Computed values

Calculations on wurtzite-derived zinc silicon nitride with HSE06 yield a HSE06 bulk modulus of 213.6 GPa, a modulus of rigidity from HSE06 of 128 GPa and a Young's modulus calculated with HSE06 of 320 GPa.